[r²SCAN+rVV10] Ru(0001) (clean surface), reaction Hf(MeCp)2Me(OMe) → Hf(MeCp)2(OMe)* + Me* (Hf(MeCp)2Me(OMe) = methoxo(methyl)bis(methylcyclopentadienyl)hafnium) at a full inhibitor layer of butanal (bound by butanal → C4H7O* + ½ H2; 3.8 per nm²), simulation cell cross-section 1.57 nm²: q_Bader of the reacting Ru atom at the transition state = 0.09 e, q_Bader of the reacting Hf atom at the transition state = 2.24 e, q_Bader of the reacting C atom at the transition state = -0.34 e